DFT results

DFT-r2SCAN gives GeS$_{2}$ [P3$_{1}$21] an elastic constant C13 of 13.66 GPa, an elastic constant C33 of 98.18 GPa, an elastic constant C44 of 21.68 GPa, a Poisson's ratio (Hill average) of 0.280, a longitudinal speed of sound in a polycrystal of 4.073 km/s and a transverse speed of sound in a polycrystal of 2.250 km/s.